Calculated properties

NaSc₂PaO₆ (R3)
functional: DFT (r2SCAN)
splitting of the top two valence bands: 0.17 eV

ScInSe2 (R-3m)
functional: r2SCAN+rVV10
splitting of the top two valence bands: 1.52 eV